gas-phase dissociation AlMe(SH)⁻ → Al(SH) + CH3⁻
functional: ωB97M-V//ωB97X-D3(BJ)
remark: not checked against measurements
dissociation energy D_0: 3.02 eV

gas-phase reaction ZrH2Cl⁻ → ZrHCl⁻ + H
functional: ωB97M-V//ωB97X-D3(BJ)
remark: not checked against measurements; a ground state's spin is unsure
dissociation energy D_0: 3.08 eV

gas-phase dissociation Si(CH2SiMe3)(OMe)3⁺ (in loosely held pieces) → Si(OMe)3 + CH2SiMe3⁺ (rearranged)
functional: ωB97M-V//ωB97X-D3(BJ)
remark: not checked against measurements
dissociation energy D_0: 2.40 eV

gas-phase dissociation ZrMeCl2⁺ → ZrMeCl + Cl⁺
functional: ωB97M-V//ωB97X-D3(BJ)
remark: not checked against measurements; a ground state's spin is unsure
dissociation energy D_0: 11.08 eV

gas-phase dissociation AlCl2(Me-amd)⁻ → AlCl2⁻ + Me-amd, Me-amd: N,N'-dimethylacetamidinato
functional: ωB97M-V//ωB97X-D3(BJ)
remark: not checked against measurements; the ion is at best metastable; a dipole-bound anion wouldn't show in this basis
dissociation energy D_0: 2.84 eV

gas-phase dissociation MoCp2(NH2)⁻ → MoCp2 + NH2⁻
functional: ωB97M-V//ωB97X-D3(BJ)
remark: not checked against measurements
dissociation energy D_0: 2.20 eV

gas-phase dissociation Co(OAc)⁻ (rearranged) → Co⁻ + OAc
functional: ωB97M-V//ωB97X-D3(BJ)
remark: not checked against measurements
dissociation energy D_0: 4.19 eV

gas-phase cleavage of Ta(NH2)5⁺ into Ta(NH2)4 and NH2 with charge retention on NH2
functional: ωB97M-V//ωB97X-D3(BJ)
remark: not checked against measurements
dissociation energy D_0: 7.01 eV